With optB88-vdW//rev-vdW-DF2, we obtain for the reaction Ru(cod)(CO)3* → Ru(cod)(CO)2* + CO* on Ru(0001) (cod: 1,5-cyclooctadiene) (remark: the same calculation in rev-vdW-DF2 missed its lab check; the saddle is mainly another motion than the bond's breaking; the top lies below the separated reactants or products) an energy of the transition state relative to the gas-phase reactant of -3.96 eV.
With ωB97M-V/SMD//B3LYP-D4 with no outer waters, we obtain for aqueous [Ti(C6H5O7)(OH)2(H2O)]⁻ (distorted octahedral, singlet, ligand bound by 1 alcohol O and 2 carboxyl O, protonated at carboxyl O; ligand, in any protonation state: citrate) an intrinsic atomic orbital charge on Ti of 1.48 e, an intrinsic atomic orbital charge on the citrate ligand of -1.88 e, an intrinsic atomic orbital charge on the water ligand of 0.18 e, a mean intrinsic atomic orbital charge per hydroxide ligand of -0.39 e and an intrinsic atomic orbital charge on the most positive H of 0.442 e.